Simulation summary

crystal & space group & system & method & remark & result \\
\hline
amorphous Ga2O3 (a-Ga2O3) & - & Ga atom (neighbours O at 1.82, 1.85 and 1.87 Å; H at 1.54 Å; nearest metal Ga at 3.08 Å; 1.54 Å from the defect) at an O vacancy holding one H (charge +1; as H on metal; the missing O was bonded to 3 Ga; nearest metals Ga at 1.8 Å, Ga at 2.1 Å, Ga at 2.4 Å, Ga at 3.2 Å and Ga at 3.5 Å) & LAK ΔSCF on r2SCAN geometries & not checked against measurements; a learned potential made the glass; without the cell's charged background, about 0.2 eV higher per unit of positive charge & core-level Ga 2p binding-energy shift (relative to its element's mean in the defect-free film) -0.01 eV \\
ordered Hf0.5Zr0.5O2 & Pc & Al_Hf–Y_Zr, polar orthorhombic phase, Hf and Zr in alternate (001) planes, charge -1, spin 1/2, about C1 symmetry, nucleus: O with 2 Hf at 2.02 to 2.22 Å and 1 Zr at 2.18 Å, 2.59 Å from the atom with the most spin & HSE06 & this charge is never the stable one & principal ¹⁷O hyperfine value (smallest in size) -2.50 MHz; principal ¹⁷O hyperfine value (middle in size) -2.77 MHz; principal ¹⁷O hyperfine value (largest in size) -40.1 MHz; core-polarization part of the isotropic ¹⁷O hyperfine coupling 10.5 MHz \\
acetylacetone (enol) adsorbed on Si(100)-(2×1), with one Br on each dimer atom & - & 0.85 intact molecules per nm² & ωB97M-V//r2SCAN+rVV10 & not checked against measurements & adsorption energy (negative if bound) -0.50 eV \\
the reactant complex of the gas-phase oxidative addition Ru(CH2CHCH2)2 + NH3 → RuH(CH2CHCH2)2(NH2) & - & singlet & PBE0-D3(BJ)//ωB97X-D3(BJ) & not checked against measurements & enthalpy at 298 K relative to the separated reactants -93.0 kJ/mol \\
amorphous Ru72B28 with one added Au atom & - & relaxed from the largest voids, site-averaged & r²SCAN & a learned potential made the glass & Bader charge of Au (at the easiest hop's saddle) -0.39 e; Bader volume of Au (at the easiest hop's saddle) 16.9 Å³; magnetic moment of Au (at the easiest hop's saddle) 0 μB; distance from Au to its nearest atom (at the easiest hop's saddle) 2.27 Å \\
In-Zn-O in the amorphous phase (In:Zn at. ratio 1:5) & - & O atom (bonded to 1 In and 2 Zn; to 2 In and 2 Zn without the defect; 2.34 Å from the defect) at an O vacancy (charge +2; the missing O was bonded to 1 In and 2 Zn; nearest metals In at 2.1 Å, Zn at 2.3 Å, Zn at 2.4 Å, Zn at 3.1 Å and Zn at 3.1 Å) & HSE06 on r2SCAN geometries & such values missed their lab check; a learned potential made the glass & quadrupole coupling C_Q of ¹⁷O 4.35 MHz \\
H3PO4-mediated Al–N bond scission in the AlN model cluster Al(NH2)2(NH3)-NHAl(NH2)2(NH3) in water & - & plus 3 explicit H2O, etchant conc. 1 M, route beginning with attachment of the incoming group to the metal & PBE0-D3(BJ)/SMD//B3LYP-D4 & this method missed its lab check; the metal has fewer neighbors than in many solids, so may react far more easily than its film; the metal may hold too few waters; ωB97M-V's barriers on metals are below measured ones; forms with a further bridge, which can be much lower, were left out & Gibbs energy barrier at 25 °C (largest rise from the reactants or any minimum reached first) 50.7 kJ/mol; log10 of the Eyring rate per bond in s⁻¹ (25 °C, 1 mol/L of etchant) 3.9 \\
AlN(10-10) passivated with a single OH on every outermost Al and a single H on every outermost N & - & etch step *Al + *NH2 + HCl(g) → *Al-Cl + NH3(g) (HCl turning NH2 into NH3; once the site has reacted with 1 HCl), 0.93 nm² surface cell & HSE06-D3(BJ)//r2SCAN+rVV10 & not checked against measurements; other bonds change too; the surface is metastable, as it has a lower form & reaction energy (from the separated reactants to the separated products, at the best site found) -0.19 eV \\
Ti(CH3)Cl3 + (CH3)2NNH2 → Ti(CH3N(CH3)NH)(CH3)Cl2 + HCl (protonolysis, gas phase) & - & - & r2SCAN-D4//ωB97X-D3(BJ) & the same calculation in ωB97M-V missed its lab check on transition metals' reaction enthalpies & reaction enthalpy at 298 K 20.5 kJ/mol \\
bare (111)-oriented aluminum surface & - & F atom (bonded to W; F-W 1.84 Å; one of 2 alike) of intact adsorbed WF6, at a coverage of 0.91/nm² & r2SCAN on r2SCAN+rVV10 geometries & partly dissociated, with a bond stretched by over 18%; at best metastable, as a reacted form is lower & Bader charge of F (ground state) -0.60 e; Bader charge of F (with the core hole, counting its charge) 0.02 e; adsorbate's gain of Bader electrons with the core hole (which overstates the charge transfer) 0.80; range of the initial-state F 1s shifts over the like atoms (highest less lowest) 0.12 eV \\
non-crystalline In–Ga–Zn oxide with [In]:[Ga]:[Zn] = 5:1:6 & - & O atom (bonded to 1 In, 1 Ga and 2 Zn; 2.85 Å from the defect) at interstitial H (charge +1; as a hydroxyl; nearest metals Zn at 2.4 Å, Zn at 2.4 Å, In at 2.6 Å, Ga at 2.7 Å and In at 2.9 Å) & LAK on r2SCAN geometries & such values missed their lab check; a learned potential made the glass & quadrupole coupling C_Q of ¹⁷O 1.88 MHz \\
organosilicate glass (SiCOH) with one methyl group to three Si (modelled as Si30C10O55H30) & - & reaction Si-O + CH3OH → Si-OCH3 + H-O of one molecule with one Si-O bond, at one 1.62 Å bond picked for a low transition state, with the attacked Si bonded to 4 O, and the leaving O to 2 Si at an angle of 122° to the bond, with the molecule beside it, before it reacts & r2SCAN+rVV10 & the glass is a bond-switching model & distance from the attacked Si to the leaving O 1.62 Å; distance from the attacked Si to the molecule's O 5.58 Å; distance from the molecule's O to the transferred H 0.97 Å; distance from the leaving O to the transferred H 5.22 Å \\